First-principles data

Zn3AlO4 in I-42m
functional: DFT-r2SCAN
average volume per atom: 12 Å³/atom

BaSrAlGe in Amm2
functional: DFT (LDA)
formation energy from the elements: -0.5 eV atom⁻¹